A Mg-on-Y substitution (MgY) in YSbSe3 (space group P21/m, No. 11) was studied in DD-RSH-CAM, where its acceptor ionization energy (0/−1) equals 0.04 eV and its E_c − ε(0/−1) equals 1.42 eV.
Within HSE06, Ce on Ca's site in CaAl2SiO6 (space group Cc) (remark: further charges may be stable) is found to have an ε(+2/+1) − E_v of 1.49 eV, an E_c − ε(+2/+1) of 5.15 eV, an ε(+1/0) − E_v of 6.03 eV and a donor ionization energy (+1/0) of 0.62 eV.
Within r²SCAN with HSE06 band edges, an O interstitial (O_i) in K5Na3Mo4O16 (space group P1, No. 1) is found to have an ε(+1/0) − E_v of 1.28 eV, a donor ionization energy (+1/0) of 4.60 eV, an acceptor ionization energy (0/−1) of 3.45 eV, an E_c − ε(0/−1) of 2.43 eV, an ε(−1/−2) − E_v of 3.85 eV and an E_c − ε(−1/−2) of 2.02 eV.
A Th interstitial (Th_i) in thorium nitride bromide (space group P4/nmm, No. 129) was studied in HSE06, where its acceptor ionization energy (0/−1) equals 3.10 eV, its E_c − ε(0/−1) equals 0.53 eV, its ε(−1/−2) − E_v equals 3.46 eV and its E_c − ε(−1/−2) equals 0.17 eV.
A Na-on-K antisite (NaK) in KNaNdTaO5 (space group P4/nmm, No. 129) was studied in r²SCAN with HSE06 band edges (remark: 4f levels left out), where its ε(+1/0) − E_v equals 0.99 eV and its donor ionization energy (+1/0) equals 3.98 eV.
A H interstitial defect (H_i) in Bi(BF4)3 (space group P63/m, No. 176) was studied in DD-RSH-CAM, where its ε(+1/−1) − E_v equals 8.13 eV and its E_c − ε(+1/−1) equals 3.54 eV.
A vacancy of Hf next to interstitial H in monoclinic HfO2 (space group P21/c) was studied in r2SCAN, where its ε(−1/−3) − E_v equals 0.96 eV.
Within HSE06, an Al-on-Ge substitution (AlGe) in Y4Ti3GeO14 (space group R-3m, No. 166) is found to have an ε(+2/+1) − E_v of 0.84 eV, an E_c − ε(+2/+1) of 3.65 eV, an ε(+1/−1) − E_v of 0.99 eV and an E_c − ε(+1/−1) of 3.50 eV.
Within PBE0, a defect pair of an Al vacancy and a B-on-Al substitution (VAl–BAl) in w-aluminum nitride (remark: B_Al–v_Al(+3) can rearrange into a lower defect; the host may rearrange around B_Al–v_Al(+3); B_Al–v_Al can rearrange into a lower defect) is found to have an ε(+3/+1) − E_v of 0.61 eV.
A Zn-on-Se antisite (ZnSe) in ZnBe2Se3 (space group Cc, No. 9) (4a site at (0.1, 0.42, 0.37)) was studied in DD-RSH-CAM (remark: further charges may be stable), where its ε(+2/+1) − E_v equals 1.89 eV, its E_c − ε(+2/+1) equals 2.09 eV, its ε(+1/0) − E_v equals 2.43 eV, its donor ionization energy (+1/0) equals 1.55 eV, its acceptor ionization energy (0/−1) equals 2.90 eV and its E_c − ε(0/−1) equals 1.07 eV.
An O vacancy (VO) in AgHfO(AsO4) (space group C2/c, No. 15) (4e Wyckoff site, (x, y, z) = (0, 0.07, 0.25)) was studied in r²SCAN with HSE06 band edges (remark: further charges may be stable; The perfect crystal gains by a distortion that a defect or a carrier set off in another calculation, so it is probably unstable at 0 K, and these numbers are for the undistorted form), where its ε(+2/+1) − E_v equals 2.56 eV, its E_c − ε(+2/+1) equals 1.16 eV, its ε(+1/0) − E_v equals 2.67 eV and its donor ionization energy (+1/0) equals 1.05 eV.
An Al vacancy (VAl) in aluminum oxide (space group Pbcn, No. 60) was studied in HSE06, where its ε(−2/−3) − E_v equals 2.37 eV and its E_c − ε(−2/−3) equals 5.12 eV.
An O vacancy (VO) in fergusonite yttrium niobate (space group C2/c, No. 15) (Wyck. 8f, x/a = 0.25, y/b = 0.47, z/c = 0.2) was studied in HSE06, where its ε(+2/+1) − E_v equals 3.29 eV, its E_c − ε(+2/+1) equals 1.95 eV, its ε(+1/0) − E_v equals 3.89 eV, its donor ionization energy (+1/0) equals 1.35 eV, its acceptor ionization energy (0/−1) equals 4.74 eV and its E_c − ε(0/−1) equals 0.50 eV.
An O vacancy (VO) in barylite-1O (BaBe2Si2O7) (site multiplicity 4, Wyckoff letter b, coordinates 0.13, 0.73, 0.86) was studied in DD-RSH-CAM, where its ε(+2/0) − E_v equals 5.26 eV and its E_c − ε(+2/0) equals 4.60 eV.
Within r²SCAN+rVV10 with HSE06 band edges, a Ca interstitial (Ca_i) in Ca2MgAs2 (space group Cmc21, No. 36) (remark: further charges may be stable) is found to have an ε(+2/+1) − E_v of 1.71 eV and an E_c − ε(+2/+1) of 0.19 eV.
Within r²SCAN+rVV10 with HSE06 band edges, a Mg-on-La antisite (MgLa) in LaMg3Bi3 (space group R-3, No. 148) is found to have an acceptor ionization energy (0/−1) of 0.01 eV and an E_c − ε(0/−1) of 1.03 eV.